Computed values

| formula | symmetry | functional | result |
|---|---|---|---|
| cubic SnCuRhMg | F-43m | r²SCAN+rVV10 | volume 16 Å³ per atom |
| NaGaH | R-3m | OFR2 | energy of formation -0.2 eV per atom |